Calculated properties

amorphous InGaZnO4 of low density (5.24 g/cm³), O atom (bonded to 2 In and 1 Zn; to 3 In and 1 Zn without the defect; 3.25 Å from the defect) at interstitial H (charge +1; as a hydroxyl; nearest metals Zn at 2.5 Å, In at 2.7 Å, Zn at 3.0 Å, Zn at 3.1 Å and Ga at 3.4 Å) by HSE06 on r²SCAN geometries (remark: such values missed their lab check; a learned potential made the glass; includes a lasting rearrangement of the glass) => quadrupole coupling C_Q of ¹⁷O 4.51 MHz
amorphous mixed oxide of indium, gallium and zinc in the atomic proportions 1:2:1, O atom (bonded to 1 In, 2 Ga and 1 Zn at 1.94 to 2.27 Å), defect-free, quenched sample 7 by r²SCAN with semicore states (remark: such values missed their lab check; a learned potential made the glass) => quadrupole coupling C_Q of ¹⁷O 1.22 MHz
non-crystalline In-Zn oxide of metal composition In:Zn = 1:5, O atom (neighbours Zn at 1.90 Å (which has 3 O), Zn at 1.98 Å (4 O), Zn at 2.02 Å (4 O), In at 2.44 Å (6 O); 2.45 Å from the defect) at an O vacancy (charge +2; the missing O was bonded to 4 Zn; nearest metals Zn at 2.0 Å, Zn at 2.1 Å, Zn at 2.3 Å, Zn at 2.5 Å and Zn at 3.3 Å) by r²SCAN (remark: such values missed their lab check; a learned potential made the glass; includes a lasting rearrangement of the glass) => quadrupole coupling C_Q of ¹⁷O -1.68 MHz, field-gradient asymmetry η 0.63
amorphous Ga-Zn oxide (Ga:Zn = 1:1), O atom (bonded to 4 Zn; 2.67 Å from the defect) at interstitial H (charge -1; as H on metal; nearest metals Ga at 1.5 Å, Zn at 2.1 Å, Ga at 2.7 Å, Zn at 2.9 Å and Ga at 3.1 Å) by r²SCAN (remark: such values missed their lab check; a learned potential made the glass; usually not the lowest form at this charge) => quadrupole coupling C_Q of ¹⁷O 3.23 MHz, field-gradient asymmetry η 0.59
non-crystalline In-Ga oxide of metal composition In:Ga = 1:1, O atom (bonded to 4 In at 2.07 to 2.28 Å), defect-free, quenched sample 7 by LAK on r²SCAN geometries (remark: such values missed their lab check; a learned potential made the glass) => quadrupole coupling C_Q of ¹⁷O -2.57 MHz
amorphous mixed oxide of indium, gallium and zinc in the atomic proportions 4:2:3, O atom (bonded to 2 In and 1 Zn; 2.97 Å from the defect) at an O vacancy (charge 0; the missing O was bonded to 1 In, 1 Ga and 2 Zn; nearest metals Ga at 1.5 Å, Zn at 1.7 Å, Zn at 2.1 Å, In at 2.4 Å and Zn at 3.4 Å) by r²SCAN (remark: such values missed their lab check; a learned potential made the glass) => quadrupole coupling C_Q of ¹⁷O 5.24 MHz, field-gradient asymmetry η 0.50
amorphous mixed oxide of indium, gallium and zinc in the atomic proportions 2:3:1, O atom (bonded to 1 In and 2 Ga; 3.66 Å from the defect) at an O vacancy holding two H (charge 0; as two H on metals; the missing O was bonded to 1 In and 2 Ga; nearest metals In at 1.9 Å, Ga at 2.0 Å, Ga at 2.5 Å, Ga at 3.2 Å and Ga at 3.6 Å) by r²SCAN (remark: such values missed their lab check; a learned potential made the glass; includes a lasting rearrangement of the glass) => quadrupole coupling C_Q of ¹⁷O 4.77 MHz, field-gradient asymmetry η 0.59
non-crystalline Ga-Zn oxide of metal composition Ga:Zn = 2:1, O atom (bonded to 2 Ga and 2 Zn; 3.85 Å from the defect) at an O vacancy holding two H (charge +2; as one H on metal and a hydroxyl; the missing O was bonded to 2 Ga and 1 Zn; nearest metals Ga at 1.7 Å, Zn at 2.0 Å, Ga at 2.5 Å, Zn at 2.9 Å and Ga at 3.1 Å) by r²SCAN (remark: such values missed their lab check; a learned potential made the glass; includes a lasting rearrangement of the glass) => quadrupole coupling C_Q of ¹⁷O 2.80 MHz, field-gradient asymmetry η 0.71